Simulation summary

[r²SCAN+rVV10] Ca single atom on pristine GaS monolayer, free-standing, at the transition state for passing through: perpendicular distance from the mid-plane of the sheet = 0.26 Å, Bader charge of Ca = 1.34 e, Hirshfeld magnetic moment of Ca = 0.00 μB, total magnetic moment = 0.0 μB, closest Ca–S distance = 2.72 Å, closest Ca–Ga distance = 2.74 Å
[harmonic transition-state theory on r²SCAN+rVV10//rev-vdW-DF2] loss of one H atom from adsorbed RuH(PF₃)₄ to the Ru(0001) surface, leaving Ru(PF₃)₄* and H* (remark: the same calculation in rev-vdW-DF2 missed its lab check on barriers; a bond is so stretched that an adsorbate may be little more than its pieces): log10 k_fwd (s⁻¹) at 200 °C = 12.5, log10 k_fwd (s⁻¹) at 300 °C = 12.6, log10 k_fwd (s⁻¹) at 400 °C = 12.7
[r²SCAN+rVV10] bare monoclinic HfO2(-111), surface O atom (bonded to 3 Hf, and to Zr of the adsorbate; 0.4 Å below the adsorbate-free surface's top heavy atom) beside intact adsorbed Zr(NMe2)4, coverage 0.76 per nm²: shortest O–Hf bond length = 2.16 Å, longest O–Hf bond = 2.35 Å, O(surface)-Zr(adsorbate) bond distance = 2.42 Å
[r2SCAN] non-crystalline In-Ga oxide of metal composition In:Ga = 1:2, Ga atom (bonded to 4 O; 3.18 Å from the defect) at interstitial H (charge +1; as a hydroxyl; nearest metals Ga at 2.5 Å, In at 2.9 Å, In at 2.9 Å, Ga at 3.0 Å and Ga at 3.2 Å) (remark: not checked against measurements; a learned potential made the glass; the structure isn't a minimum in HSE06; without the cell's charged background, about 0.2 eV higher per unit of positive charge; with the core hole its sign may differ): initial-state contribution to the Ga 1s binding energy shift from the average over Ga atoms in the defect-free film = -0.45 eV, change in the atom's initial-state Ga 1s binding energy on introducing the defect = 0.01 eV